Calculated properties

[r2SCAN+rVV10] ScB₃S₆ [P31c]: formation energy = -0.88 eV/atom
[r2SCAN] MgAl2GeO6 [P21/c]: formation energy = -2.80 eV/atom